cubic PtLaSb (F-43m, cubic); optB88-vdW; Hill-averaged shear modulus G_H: 29.34 GPa; VRH-averaged elastic modulus E: 78.80 GPa; elastic stiffness coefficient c11: 142.6 GPa; elastic stiffness coefficient c12: 54.19 GPa; elastic stiffness coefficient c44: 22.17 GPa; Poisson's ratio (Voigt–Reuss–Hill average): 0.343
orthorhombic aluminium thiophosphate (P222, orthorhombic); r2SCAN+D3(BJ) (remark: without LO-TO splitting); highest optical phonon frequency at Γ: 601 cm-1
cubic PdMn₃C (Pm-3m, cubic); HISS (remark: not the ground state); lowest q = 0 optical phonon frequency ν_opt (minus sign if imaginary): 117.4 cm-1
tetragonal Zr₂N₂O (I4/mmm, tetragonal); DFT (r2SCAN) (remark: doubtful: two programs disagree under PBEsol); mean coefficient of linear thermal expansion at T = 300 K: 0.738 ppm/K
orthorhombic WTi₂Si₆ (C222, orthorhombic); DFT (PBEsol); mean atomic volume: 13.6 Å³ per atom
orthorhombic CdCu₂SiSe₂Te₂ (Fmm2, orthorhombic); DFT (PBEsol); Hill-averaged shear modulus G_H: 23.43 GPa; VRH-averaged elastic modulus E: 62.34 GPa; Poisson's ratio (Voigt–Reuss–Hill average): 0.330; longitudinal sound speed in the polycrystalline material: 4.015 km s⁻¹; polycrystalline shear wave velocity: 2.020 km s⁻¹
orthorhombic AuTiZr (Imma, orthorhombic); DFT (LDA) (remark: doubtful: it includes the strain energy of another functional's geometry); heat of formation: -0.36 eV atom⁻¹
tetragonal HgZr₂Mg₂ (I4/mmm, tetragonal); hybrid DFT (HSE06); lowest q = 0 optical phonon frequency ν_opt (minus sign if imaginary): 87.75 cm-1
tetragonal Ni₂PdHfGe₂ (P4mm, tetragonal), +3% (001) biaxial strain, out-of-plane dimension fixed; DFT (r2SCAN); mean NN distance: 2.494 angstrom; min. Pd–1NN distance: 2.565 angstrom; longest Pd bond length in the first coordination shell: 3.381 angstrom
tetragonal ZnHgCd₂Te₄ (P-4m2, tetragonal); AM05 (remark: doubtful: the gap is so narrow that the bands may be inverted); electron band mass: 0.03 m0
tetragonal AlFeMnMo (P4mm, tetragonal); MS1; density of electronic states g(E) within roughly 0.2 eV on either side of the Fermi level: 0.378 states/eV per atom; Fermi velocity averaged over the Fermi surface: 2.834 10⁵ m/s
monoclinic trititanium tetranitride (C2/m, monoclinic); DFT (PBEsol); Hill-averaged shear modulus G_H: 141.7 GPa; VRH-averaged elastic modulus E: 351.2 GPa; Poisson's ratio (Voigt–Reuss–Hill average): 0.240; longitudinal sound speed in the polycrystalline material: 9.549 km s⁻¹; polycrystalline shear wave velocity: 5.587 km s⁻¹
tetragonal ScBaSiF (P4/nmm, tetragonal), (100) biaxial strain, ε = -0.75%; hybrid DFT (HSE06); lowest q = 0 optical phonon frequency ν_opt (minus sign if imaginary): 62.90 cm-1
tetragonal Ga₂InP₂As (I-4m2, tetragonal), +3.6% (001) biaxial strain, out-of-plane dimension fixed; DFT (r2SCAN); mean NN distance: 2.486 angstrom; min. As–1NN distance: 2.511 angstrom; longest As bond length in the first coordination shell: 2.511 angstrom
trigonal Zr₂VS₃Se₃ (P3m1, trigonal); r2SCAN+rVV10; heat of formation: -1.43 eV atom⁻¹
cubic BiScRa₂O₆ (Fm-3m, cubic); DFT (PBEsol); static k value: 27.1